Computed values

formula  symmetry  case  method  surface energy [J/m2]
cubic CoNiV6  Pm-3, cubic  (321) face, treated as non-magnetic  r2SCAN meta-GGA  3.17
Ti2Ni3Si  P63/mmc  (0001) surface  r2SCAN meta-GGA  2.13
rhombohedral Al3Fe8  R-3m, rhombohedral  (10-11) face  r2SCAN meta-GGA  2.32
hexagonal Ni2Sn  P63/mmc, hexagonal  (11-24) face, treated as non-magnetic  r2SCAN meta-GGA  1.24
monoclinic In3S5Tl  C2/m, monoclinic  (401) face  r2SCAN meta-GGA  0.35
Pd6SnSb  P4/mmm  (100) surface  r2SCAN meta-GGA  1.21
HfIrCu  Cmcm  (010) surface  r2SCAN meta-GGA  1.82
tetragonal Ta3Te2  I4/mmm, tetragonal  (001) face  r²SCAN+rVV10  0.25